Calculated properties

With optB88-vdW, we obtain for CoMo₂Rh [Pmmm] a density of states within about 0.4 eV of the Fermi level of 0.822 states/eV per atom.
Calculations on Zn substituting for Ir in D019 WIr3 [P63/mmc] (1 in 18) with DFT (PBEsol) yield a density of states within about 0.4 eV of the Fermi level of 0.568 states/eV per atom.
Calculations on C₃Nb₂TaW₃ [P3m1] with hybrid DFT (HSE06) yield a density of states within about 0.4 eV of the Fermi level of 0.292 states/eV per atom.
With DFT (r2SCAN), we obtain for AuCu₃In₂Ir₂Sc₈ [Pm] a density of states within about 0.4 eV of the Fermi level of 0.580 states/eV per atom and an energy of mixing from Sc4IrCu2In and Sc4IrAu2In in the R-3m structure of 0.728 meV/atom.